{"compound": "L10 FePt", "space_group": "P4/mmm", "system": "neutral Fe-on-Pt antisite, 32-atom cell, Pt-rich", "method": "MACE-MPA-0 (machine-learned potential)", "defect formation enthalpy ΔH_f [eV]": 1.1}